DFT results

Compound, System, Functional, Remark, Result
SiH2Cl2 adsorbed on Ni/Si-terminated NiSi(111) precovered with 2.6 PF3 per nm², 1.16 nm² cell, optB88-vdW//rev-vdW-DF2, the same calculation in rev-vdW-DF2 missed its lab check on clean surfaces, adsorption energy (negative if bound) -0.49 eV; change in adsorption energy from the clean surface (positive if weaker) 0.00 eV
O-precovered Ru(0001) (9.8 O per nm²) with adsorbed RuF₅, in-plane cell area 1.02 nm², RPBE//rev-vdW-DF2, the same calculation in rev-vdW-DF2 missed its lab check on clean surfaces, adsorption energy (negative if bound) -0.82 eV
SiH₃Cl adsorbed on Si-terminated NbSi₂(101̄2) precovered with 9.1 Cl per nm², in-plane cell area 1.53 nm², optB88-vdW//rev-vdW-DF2, the same calculation in rev-vdW-DF2 missed its lab check on clean surfaces; the surface itself rearranges; the layer rearranges into a lower form than its reference; an adsorbed state may be short-lived; the layer has a lower arrangement that the search missed; the search may have missed a lower arrangement of the layer; may include a further rebuilding of the surface, adsorption energy (negative if bound) -0.39 eV
Ti(CH₃)Cl₃ adsorbed on Al-terminated Al₃Ti(110) precovered with 10.7 C per nm², in-plane cell area 1.4 nm², optB88-vdW//rev-vdW-DF2, the same calculation in rev-vdW-DF2 missed its lab check on clean surfaces; the surface itself rearranges; the layer rearranges into a lower form than its reference; an adsorbed state may be short-lived; it may split as it lands; may include a further rebuilding of the surface, adsorption energy (negative if bound) -3.99 eV; change in adsorption energy from the clean surface (positive if weaker) -1.74 eV
TiBr4 adsorbed on Al-terminated γ-TiAl(110) precovered with 17.5 Al per nm², 1.37 nm² cell, optB88-vdW//rev-vdW-DF2, the same calculation in rev-vdW-DF2 missed its lab check on clean surfaces, adsorption energy (negative if bound) -1.70 eV; change in adsorption energy from the clean surface (positive if weaker) 0.72 eV
SiH₃Cl adsorbed on Si-terminated CoSi₂(111) precovered with 0.7 iPr-dad per nm², "1.49 nm² cell, iPr-dad: 1,4-diisopropyl-1,4-diazabutadiene", rev-vdW-DF2, this method missed its lab check on clean surfaces, adsorption energy (negative if bound) -0.39 eV
Ta(CH₃)₃Cl₂ adsorbed on Al-terminated Al₃Ta(110) precovered with 17.9 Ta per nm², in-plane cell area 1.4 nm², RPBE//rev-vdW-DF2, the same calculation in rev-vdW-DF2 missed its lab check on clean surfaces; it may split as it lands, adsorption energy (negative if bound) -3.49 eV
CH3 adsorbed on Al-terminated RuAl(100) precovered with 6.5 CH3 per nm², in-plane cell area 1.07 nm², rev-vdW-DF2, "this method missed its lab check on clean surfaces; the layer rearranges into a higher form than its reference, and a lower one may exist", adsorption energy (negative if bound) -1.85 eV; change in adsorption energy from the clean surface (positive if weaker) 0.50 eV
Al(N(CH3)2)3 adsorbed on Al/Sc-terminated Al3Sc(111) precovered with 10.3 Sc per nm², in-plane cell area 2.03 nm², optB88-vdW//rev-vdW-DF2, the same calculation in rev-vdW-DF2 missed its lab check on clean surfaces; the surface itself rearranges, adsorption energy (negative if bound) -3.91 eV; change in adsorption energy from the clean surface (positive if weaker) -1.77 eV
Zn(C2H5)2 adsorbed on Ir(111) precovered with 4.8 C2H5 per nm², 1.03 nm² cell, RPBE//rev-vdW-DF2, the same calculation in rev-vdW-DF2 missed its lab check on clean surfaces; it may split as it lands, adsorption energy (negative if bound) 1.25 eV
Zn(C₂H₅)₂ on Me-amd-precovered Rh(111) (2.5 Me-amd/nm²), "1.57 nm² cell, Me-amd: N,N'-dimethylacetamidinate", optB88-vdW//rev-vdW-DF2, the same calculation in rev-vdW-DF2 missed its lab check on clean surfaces; it may split as it lands, adsorption energy (negative if bound) -1.01 eV
ZrCl₄/β-Si₃N₄(0001) with 6.0 nm⁻² Si–H and 6.0 nm⁻² NH, "molecular adsorbate, areal density 0.67 nm⁻²", ωB97M-V//r2SCAN+rVV10, not checked against measurements, adsorption energy (negative if bound) -0.75 eV
chd adsorbed on Mo(110) precovered with 5.3 Br per nm², "1.12 nm² cell, chd: 1,3-cyclohexadiene", rev-vdW-DF2, "this method missed its lab check on clean surfaces; the layer rearranges into a higher form than its reference, and a lower one may exist", adsorption energy (negative if bound) -1.41 eV; change in adsorption energy from the clean surface (positive if weaker) 1.26 eV
AsH₃ on the GaN(0001) surface with 3/4 ML OH and 1/4 ML H₂O on the top Ga atoms, "molecular adsorbate, areal density 0.95 nm⁻²", HSE06-D3//r2SCAN+rVV10, "not checked against measurements; the slab has an unscreened polarization field; the surface is metastable, as it has a lower form", adsorption energy (negative if bound) -0.27 eV
"SiMe2(NMe2)2 adsorbed on hydroxylated bixbyite In2O3(111), with 3.4 bridging OH per nm²", "molecular adsorbate, areal density 0.56 nm⁻²", r2SCAN+rVV10, not checked against measurements, adsorption energy (negative if bound) -1.13 eV
NH3 adsorbed on Si-terminated TaSi2(10-12) precovered with 7.9 N per nm², 1.53 nm² cell, RPBE//rev-vdW-DF2, the same calculation in rev-vdW-DF2 missed its lab check on clean surfaces; the surface itself rearranges; the search may have missed a lower arrangement of the layer; may include a further rebuilding of the surface, adsorption energy (negative if bound) -1.02 eV; change in adsorption energy from the clean surface (positive if weaker) -0.57 eV